Calculated properties

monoclinic NaC2S2 (space group #12)
functional: HSE06
calculated smallest direct gap: 2.167 eV

hexagonal LuHBrI (space group #186)
functional: PET-MAD-S 1.6+D3(BJ) (machine-learned potential)
lowest ω_opt(Γ) (< 0 if imaginary): 17.49 cm-1

orthorhombic TiHfW2N4 (space group #25)
functional: r2SCAN
volume per atom: 10.4 A^3/atom

CdAgCl3 (space group P-31m)
functional: PBEsol
compression modulus: 23 GPa

orthorhombic Co2MnNiB2 (space group #42)
functional: r2SCAN
distance from nickel to the furthest atom in its first coordination sphere: 2.713 Å

trigonal PtAs (space group #164)
functional: RPA@r2SCAN
ΔH_f: -0.32 eV atom⁻¹

cubic AuZnIn (space group #216)
functional: HSE06
compression modulus: 79 GPa

Hg2Cd4SeTe5 (space group P3m1)
functional: Stillinger-Weber (force field)
compression modulus: 44 GPa

tetragonal CdCaTe2 (space group #123)
functional: vdW-DF3-opt1
ΔH_f: -0.98 eV atom⁻¹

tetragonal Zr3ScV4Ge4 (space group #107)
functional: PET-MAD-S 1.6 (machine-learned potential)
volume per atom: 17.0 A^3/atom

monoclinic HgBeZn2S2Se2 (space group #3), +4.5% shear strain between [001] and [010]
functional: r2SCAN
lowest ω_opt(Γ) (< 0 if imaginary): 47.72 cm-1

orthorhombic SrCuZn2Ga (space group #44)
functional: HSE06
compression modulus: 53 GPa

tetragonal Ta3In (space group #123), +1.6% uniaxial strain along [001]
functional: r2SCAN
in-plane ρλ product: 13.20 10⁻¹⁶ Ω m²
(ρλ)_c: 33.62 10⁻¹⁶ Ω m²
elastic strain energy: 2.062 meV/atom
uniaxial stress (+ tensile, − compressive): 2.264 GPa

NbNi2Al3 (space group P4/mmm)
functional: PBEsol+DMFT
largest local d moment surviving at long times in the paramagnet: 0.066 μ_B
maximum short-time (τ = 0) d-shell moment: 1.716 μ_B
mass enhancement m*/m: 1.136

tetragonal Cd3Ir2Ag (space group #123)
functional: MS-PBEl
volume per atom: 17.1 A^3/atom

cubic ZrNi2 (space group #227)
functional: PBEsol
lowest ω_opt(Γ) (< 0 if imaginary): 98.23 cm-1

Sn5GeSi3C (space group Cm), at 0.5 GPa
functional: SG4
volume per atom: 24.2 A^3/atom

orthorhombic SeO2 (space group #40)
functional: HSE06
calculated band gap E_g: 4.97 eV

BaAl2O4 (space group P6322), +3.6% shear strain between [1-100] and [0001]
functional: r2SCAN+D3(BJ)-ATM
remark: without LO-TO splitting
top zone-centre optical mode: 964 cm-1

Be2CuGaSe4 (space group I-42m)
functional: HSE06
ΔH_f: -0.76 eV atom⁻¹

CoNi3S4 (space group P-43m)
functional: PBEsol
remark: without LO-TO splitting
top zone-centre optical mode: 365 cm-1

monoclinic Zn5SeS3Te (space group #8)
functional: r2SCAN
compression modulus: 68 GPa

orthorhombic Hf3TiIr4 (space group #44), -1.5% biaxial strain in the (100) plane, other dimensions held
functional: mBEEF
density of states within about 0.2 eV of the Fermi energy: 0.603 states/eV per atom
elastic strain energy: 13.01 meV/atom
mean in-plane stress σ_∥ (positive = tensile): -8.633 GPa

cubic HfAuZn2 (space group #216)
functional: LDA (VWN)
calculated band gap E_g: 0.00 eV